Calculated properties

| crystal | system | theory | remark | ⁶⁹Ga principal hyperfine coupling constant (smallest in magnitude) [MHz] | gallium-69 hyperfine parameter along the principal axis of second-strongest coupling [MHz] | gallium-69 hyperfine parameter along the principal axis of strongest coupling [MHz] |
|---|---|---|---|---|---|---|
| wurtzite gallium mononitride | Mn_Ga center, charge 0, spin 2, about C3v symmetry, nucleus: Ga with 4 N at 1.94 to 1.95 Å, 4.5 Å from the atom with the most spin, mean of 3 alike | hybrid DFT (HSE06) | the isotropic part lacks core polarization | 0.01 | 0.03 | 0.64 |